compound; space group; case; theory; density of states within about 0.4 eV of the Fermi energy [states/eV per atom]
SrScPd2Al; I-4m2; neutral Pd vacancy, 25-atom cell; HISS; 0.562
C₅V₂Zr₃; C2/m; neutral v_Zr (site 2 of 2), 30-site supercell; EV93; 0.297